First-principles data

r²SCAN gives Hf-site Bi in m-HfO2 (M_tot = 0 μ_B at q = +1, M_tot = 1 μ_B at q = 0) (remark: one charge is never the lowest (negative U)) a mass-weighted displacement ΔQ between the charge states (+1/0) of 1.50 amu^½ Å and a largest displacement of an atom between the charge states (+1/0) of 0.12 Å.